Computed values

crystal  space group  method  remark  random-phase-approximation (RPA) formation energy [eV atom⁻¹]
Ti3Mo2Tc2  R-3m  the RPA on formation and cohesion (on r2SCAN's orbitals)  from hcp Ti  -0.36